First-principles data

1. methylated amorphous SiO2 (a model of SiOCH), with 2.8 Si-CH3 and 1.4 OH per nm², reaction O-H* + SiMe2Cl2 → O-SiMe2Cl* + HCl (SiMe2Cl2 = dichlorodimethylsilane), 1.45 nm² cell, gas at 10 Pa: transition-state theory on ωB97M-V//r2SCAN+rVV10 (remark: not checked against measurements; one patch of a glass that a learned potential made; the slab may have a lower form) E$_A$ (Arrhenius) for volatile product desorption at 250 °C 0.22 eV, log10 of the desorption rate constant of the gaseous product in s⁻¹ at 250 °C 12.5
2. amorphous Si3N4 with 4.3 NH2 and 4.3 NH per nm², reaction NH2* + OctSH → C8H17S* + NH3 (OctSH = 1-octanethiol), 2.33 nm² cell, gas at 10 Pa: transition-state theory on ωB97M-V//r2SCAN+rVV10 (remark: not checked against measurements; its edge-sharing tetrahedra may be unusually reactive; one patch of a glass that a learned potential made; the slab has a lower form) E$_A$ (Arrhenius) for volatile product desorption at 250 °C 0.42 eV, log10 of the desorption rate constant of the gaseous product in s⁻¹ at 250 °C 10.7
3. amorphous HfO$_2$ with a surface F density of 6.7 nm⁻², reaction F* + BuSH → SBu* + HF (BuSH = butanethiol), 1.19 nm² cell, gas at 10 Pa: transition-state theory on HSE06-D3(BJ)//r2SCAN+rVV10 (remark: not checked against measurements; one patch of a glass that a learned potential made; other bonds change too; the slab has a lower form) E$_A$ (Arrhenius) for volatile product desorption at 250 °C 1.01 eV, log10 of the desorption rate constant of the gaseous product in s⁻¹ at 250 °C 6.4